Zr6RuSn2 (space group P-62m); r2SCAN; electric field gradient Vzz at Ru 16.9 ×10²¹ V/m²; asymmetry parameter η of the Ru EFG tensor 0.00; magnitude of CQ(Ru) 188 MHz; highest Ru NQR frequency 56.3 MHz; electric field gradient Vzz at Sn 16.6 ×10²¹ V/m²; asymmetry parameter η of the Sn EFG tensor 0.00
Hf3ZnN (space group C2/m); r2SCAN; electric field gradient Vzz at Zn -4.66 ×10²¹ V/m²; asymmetry parameter η of the Zn EFG tensor 0.67; magnitude of CQ(Zn) 13.7 MHz; highest Zn NQR frequency 3.84 MHz; electric field gradient Vzz at N -0.78 ×10²¹ V/m²; asymmetry parameter η of the N EFG tensor 0.96
Li2PuN2 (space group P-3m1); r2SCAN; electric field gradient Vzz at Li -0.09 ×10²¹ V/m²; asymmetry parameter η of the Li EFG tensor 0.09; magnitude of CQ(Li) 0.087 MHz; highest Li NQR frequency 0.043 MHz; electric field gradient Vzz at N 0.43 ×10²¹ V/m²; asymmetry parameter η of the N EFG tensor 0.57
YHfAg6 intermetallic (space group Pmm2); r2SCAN; electric field gradient Vzz at Y 2.27 ×10²¹ V/m²; asymmetry parameter η of the Y EFG tensor 0.46; electric field gradient Vzz at Hf 6.92 ×10²¹ V/m²; asymmetry parameter η of the Hf EFG tensor 0.54; magnitude of CQ(Hf) 564 MHz; highest Hf NQR frequency 117 MHz